We ran PBE on PdNi3Ge4 (Pm) (+3% uniaxial strain along [010]) and found that its lattice constant a is 5.447 Å, its b-axis length is 3.625 Å, its cell parameter along the c axis is 5.907 Å, its crystal density is 8.159 g cm⁻³, its average nearest-neighbor distance ⟨d_NN⟩ is 2.398 Å and its shortest bond length from Ni to its first coordination sphere is 2.334 Å.

We ran PBEsol on InAgBr2 (R3m) (at 2 GPa) and found that its lattice constant a is 3.925 Å, its cell parameter along the c axis is 26.96 Å, its crystal density is 5.296 g cm⁻³, its average nearest-neighbor distance ⟨d_NN⟩ is 2.678 Å, its shortest bond length from Ag to its first coordination sphere is 2.550 Å and its longest Ag bond length in the first coordination shell is 2.632 Å.

When ordered Sc0.25In0.25Al0.25Ga0.25N (P2/m) is calculated with PBEsol, the lattice constant a is 5.326 Å, the b-axis length is 3.087 Å, the cell parameter along the c axis is 5.365 Å, the crystal density is 6.243 g cm⁻³, the average nearest-neighbor distance ⟨d_NN⟩ is 2.134 Å and the cell angle beta (conventional cell) is 109.5 degrees.

As measured, unstrained NiAl (CsCl type, Pm-3m) has a = 2.88 Å (298 K). As measured, unstrained NiAl (Pm-3m) has a density of 5.86 g/cm³. When B2 NiAl (Pm-3m) (+2% uniaxial strain along [111]) is calculated with PBEsol, the lattice constant a is 2.874 Å, the crystal density is 5.994 g cm⁻³, the average nearest-neighbor distance ⟨d_NN⟩ is 2.476 Å, the shortest bond length from Ni to its first coordination sphere is 2.476 Å, the longest Ni bond length in the first coordination shell is 2.529 Å and the average transverse strain is -0.402 %.

As measured, K (bcc, Im-3m) has a density of 0.86 g/cm³. When K (Fm-3m) is calculated with PBE, the lattice constant a is 6.656 Å, the crystal density is 0.881 g cm⁻³ and the average nearest-neighbor distance ⟨d_NN⟩ is 4.706 Å.

We ran PBE on Al4B3P7 (Cm) (+1% biaxial strain in the (001) plane) and found that its lattice constant a is 16.07 Å, its b-axis length is 3.588 Å, its cell parameter along the c axis is 8.840 Å, its crystal density is 2.524 g cm⁻³, its average nearest-neighbor distance ⟨d_NN⟩ is 2.122 Å and its shortest bond length from Al to its first coordination sphere is 2.305 Å.

Experimentally, unstrained Li2HfO3 (Cc) has a density of 6.54 g/cm³ (directly measured, not X-ray density). When Li2HfO3 (C2/m) (+2% biaxial strain in the (001) plane) is calculated with LDA, the lattice constant a is 9.528 Å, the b-axis length is 4.206 Å, the cell parameter along the c axis is 3.129 Å, the crystal density is 6.367 g cm⁻³, the average nearest-neighbor distance ⟨d_NN⟩ is 1.983 Å and the shortest bond length from O to its first coordination sphere is 1.933 Å.

When Ta3Co3Ge2Si (P2_1/m) is calculated with PBE, the lattice constant a is 6.252 Å, the b-axis length is 3.715 Å, the cell parameter along the c axis is 10.77 Å and the cell angle beta (conventional cell) is 90.30 degrees.

Measurements on unstrained Si3N4 (β, P63/m) find a density of 3170 kg/m³. Measurements on unstrained Si3N4 (β, hexagonal, P63/m) find a = 7.607, c = 2.909 Å. We ran PBE on β-Si3N4 (-1% uniaxial strain along [1-100]) and found that its lattice constant a is 7.612 Å, its cell parameter along the c axis is 2.929 Å, its crystal density is 3.148 g cm⁻³, its average nearest-neighbor distance ⟨d_NN⟩ is 1.740 Å, its shortest bond length from Si to its first coordination sphere is 1.736 Å and its longest Si bond length in the first coordination shell is 1.748 Å.

We ran PBE on ordered CsBr0.5I0.5 (P4/mmm) and found that its lattice constant a is 4.531 Å, its cell parameter along the c axis is 9.080 Å, its crystal density is 4.210 g cm⁻³ and its average nearest-neighbor distance ⟨d_NN⟩ is 3.896 Å.

When AlB5N3P3 (Amm2) is calculated with PBE+D3(BJ), the lattice constant a is 6.296 Å, the b-axis length is 2.787 Å, the cell parameter along the c axis is 16.12 Å, the crystal density is 2.535 g cm⁻³, the average nearest-neighbor distance ⟨d_NN⟩ is 1.616 Å and the shortest bond length from P to its first coordination sphere is 1.760 Å.

When V3RuCo2Si3 (Imm2) is calculated with PBEsol, the lattice constant a is 3.865 Å, the b-axis length is 11.92 Å, the cell parameter along the c axis is 5.414 Å, the crystal density is 6.074 g cm⁻³, the average nearest-neighbor distance ⟨d_NN⟩ is 2.334 Å and the shortest bond length from Ru to its first coordination sphere is 2.317 Å.

We ran PBE on TiGeSi (Fdd2) (at 4.5 GPa) and found that its lattice constant a is 4.878 Å, its b-axis length is 8.625 Å, its cell parameter along the c axis is 8.355 Å, its crystal density is 5.615 g cm⁻³, its average nearest-neighbor distance ⟨d_NN⟩ is 2.569 Å and its shortest bond length from Ti to its first coordination sphere is 2.570 Å.

We ran PBE on KAsO3 (Fd-3m) (at 4 GPa) and found that its lattice constant a is 9.977 Å, its crystal density is 4.334 g cm⁻³, its average nearest-neighbor distance ⟨d_NN⟩ is 2.021 Å, its shortest bond length from As to its first coordination sphere is 1.896 Å, its longest As bond length in the first coordination shell is 1.896 Å and its volume change is -3.061 %.

When ordered In0.75Ga0.25P (R3m) (+1% uniaxial strain along [0001]) is calculated with PBE, the lattice constant a is 4.127 Å, the cell parameter along the c axis is 40.99 Å, the crystal density is 4.434 g cm⁻³, the average nearest-neighbor distance ⟨d_NN⟩ is 2.508 Å, the shortest bond length from Ga to its first coordination sphere is 2.395 Å and the longest Ga bond length in the first coordination shell is 2.493 Å.

When ordered Hf0.25Zr0.75O2 (Pmm2) (+2% biaxial strain in the (010) plane) is calculated with PBE, the lattice constant a is 3.690 Å, the b-axis length is 7.120 Å, the cell parameter along the c axis is 5.384 Å, the crystal density is 6.811 g cm⁻³, the average nearest-neighbor distance ⟨d_NN⟩ is 2.065 Å and the shortest bond length from O to its first coordination sphere is 2.052 Å.